Computed values

| compound | case | theory | work function [eV] |
|---|---|---|---|
| ordered Zn0.5Cd0.5O | (110)-oriented film, about 9 Å thick ({100} on the underlying cubic axes), with Sr for the outermost Cd | PBE | 2.49 |